First-principles data

Crystal  System  Theory  Remark  Cl-Al distance at the transition state (a bond that the reaction forms) [Å]  Si-F distance at the transition state (a bond that the reaction forms) [Å]  Si-Cl distance at the transition state (a bond that the reaction breaks) [Å]  F-Al distance at the transition state (a bond that the reaction breaks) [Å]  Lower bound on the transition state's imaginary frequency [cm-1]
surface-fluorinated α-Al2O3(0001), 10.2 F nm⁻²  ligand transfer F* + SiCl2(CH3)2 → Cl* + SiFCl(CH3)2, which hands Cl to a top Al atom (originally bonded to 2 O and 2 F), 1.37 nm² supercell  r2SCAN+rVV10  the starting site has a lower form  2.18  1.97  2.68  1.76  129